First-principles data

Within PBEsol, AuFe2Zr3 in P4/mmm, tetragonal is found to have a lowest zone-center optical phonon frequency (negative if imaginary) of 46.60 1/cm.
Within PET-OMat-S (machine-learned potential), Ag2Al5Co2Pt in C2/m, monoclinic is found to have a lowest zone-center optical phonon frequency (negative if imaginary) of 56.34 1/cm.
Within PET-OMat-S (machine-learned potential), Co4IrZr in F-43m, cubic is found to have a lowest zone-center optical phonon frequency (negative if imaginary) of 105.2 1/cm.
Within PBEsol, BaLa2Se3 in P-3m1, trigonal is found to have a lowest zone-center optical phonon frequency (negative if imaginary) of 75.75 1/cm.
Be2SSe4Zn3 in I-4m2, tetragonal was studied in optPBE-vdW, where its lowest zone-center optical phonon frequency (negative if imaginary) equals 50.09 1/cm.
Within PBEsol, BiLu2Sb in R-3m, rhombohedral is found to have a lowest zone-center optical phonon frequency (negative if imaginary) of 85.68 1/cm.
KAgRuCl6 in P312 was studied in MACE-MPA-0 (machine-learned potential), where its lowest zone-center optical phonon frequency (negative if imaginary) equals 31.08 1/cm.
Zn2AuAl in P4/mmm was studied in PBEsol, where its lowest zone-center optical phonon frequency (negative if imaginary) equals 62.77 1/cm.
Within HISS, CaRh3Ge2 in P6/mmm is found to have a lowest zone-center optical phonon frequency (negative if imaginary) of 67.23 1/cm.
AlInN5Sc3 in R3m, rhombohedral was studied in PBEsol, where its lowest zone-center optical phonon frequency (negative if imaginary) equals 102.3 1/cm.
Within EAM (force field), CoCu3Pt4 in P3m1, trigonal is found to have a lowest zone-center optical phonon frequency (negative if imaginary) of 29.65 1/cm.
Ag2Ta3 in I4/mmm, tetragonal was studied in EAM (force field) (remark: doubtful: it relaxed to a cell whose proportions differ from the given one's by over 8%), where its lowest zone-center optical phonon frequency (negative if imaginary) equals 85.30 1/cm.
AsGa2P in P3m1, trigonal (lattice fixed to that of In2PAs) was studied in GFN1-xTB (tight binding), where its lowest zone-center optical phonon frequency (negative if imaginary) equals 48.08 1/cm.
Within MACE-MPA-0 (machine-learned potential), AlNi4U in F-43m, cubic (biaxial ε_∥ = +2%, (001) plane) is found to have a lowest zone-center optical phonon frequency (negative if imaginary) of 44.11 1/cm.
Within PBEsol, TiMnRu2 in P4/mmm is found to have a lowest zone-center optical phonon frequency (negative if imaginary) of 142.7 1/cm.
Within PET-OMat-S (machine-learned potential), Pt3Sb4Sr2Zn in P-4m2, tetragonal is found to have a lowest zone-center optical phonon frequency (negative if imaginary) of -57.55 1/cm.
PbH3BrClF in Pnma was studied in rVV10, where its lowest zone-center optical phonon frequency (negative if imaginary) equals 15.48 1/cm.
LiRhSiZr in F-43m, cubic was studied in LDA, where its lowest zone-center optical phonon frequency (negative if imaginary) equals 223.3 1/cm.
FePtAl2 in P4/mmm was studied in EAM (force field), where its lowest zone-center optical phonon frequency (negative if imaginary) equals 108.1 1/cm.
CaPb6Sc in P4/mmm, tetragonal was studied in PET-OMat-S (machine-learned potential), where its lowest zone-center optical phonon frequency (negative if imaginary) equals 40.78 1/cm.
Au2CuSn in Fm-3m, cubic (2 GPa) was studied in PET-OMat-S (machine-learned potential), where its lowest zone-center optical phonon frequency (negative if imaginary) equals 75.89 1/cm.
BaGa2HfO6 in P4/mmm, tetragonal was studied in MACE-MPA-0 (machine-learned potential), where its lowest zone-center optical phonon frequency (negative if imaginary) equals -206.6 1/cm.
Within PBEsol, Ag2Al8Ni3Rh3 in P4/mmm, tetragonal is found to have a lowest zone-center optical phonon frequency (negative if imaginary) of 86.46 1/cm.
CrNaTe2 in P-3m1, trigonal was studied in PBEsol, where its lowest zone-center optical phonon frequency (negative if imaginary) equals 109.3 1/cm.
SnTiBr6 in C2/m was studied in rev-vdW-DF2, where its lowest zone-center optical phonon frequency (negative if imaginary) equals -25.11 1/cm.
Cu2UF6 in P321 was studied in SevenNet-0 (machine-learned potential), where its lowest zone-center optical phonon frequency (negative if imaginary) equals 33.42 1/cm.
Within PBEsol, GeLi2Se3 in Cm, monoclinic is found to have a lowest zone-center optical phonon frequency (negative if imaginary) of 34.48 1/cm.
Within r2SCAN, BCU in Cmcm, orthorhombic (biaxial ε_∥ = +2.4%, (001) plane) is found to have a lowest zone-center optical phonon frequency (negative if imaginary) of 122.4 1/cm.
Pd3Se4 in Fd-3m, cubic was studied in PET-OMat-S (machine-learned potential), where its lowest zone-center optical phonon frequency (negative if imaginary) equals 74.55 1/cm.
Cd3Hf5 in P4/mmm, tetragonal was studied in PET-OMat-S (machine-learned potential), where its lowest zone-center optical phonon frequency (negative if imaginary) equals 38.23 1/cm.
Co3CuPt3 in Cm, monoclinic was studied in EAM (force field), where its lowest zone-center optical phonon frequency (negative if imaginary) equals 65.18 1/cm.
AuPd2Ta in R-3m, rhombohedral was studied in PBEsol, where its lowest zone-center optical phonon frequency (negative if imaginary) equals 52.81 1/cm.